First-principles data

r2SCAN molecular dynamics run on cubic Ge (Fd-3m, no. 227), Ge PKA, primary knock-on atom with 4 bonds to Ge, directed along [-1 0.19 0], 47° from head-on with a bonded neighbor, aimed 1.5 Å wide of the Ge atom 4.5 Å ahead, 144-atom system at 0 K finished: greatest distance of the primary recoil atom from its original site for an initial kinetic energy of 6.91 eV = 1.69 Å, greatest distance of the primary recoil atom from its original site for an initial kinetic energy of 8.29 eV = 2.17 Å, greatest distance of the primary recoil atom from its original site for an initial kinetic energy of 9.95 eV = 2.71 Å, greatest distance of the primary recoil atom from its original site for an initial kinetic energy of 11.9 eV = 3.18 Å, greatest distance of the primary recoil atom from its original site for an initial kinetic energy of 14.3 eV = 3.53 Å, greatest distance of the primary recoil atom from its original site for an initial kinetic energy of 17.2 eV = 3.81 Å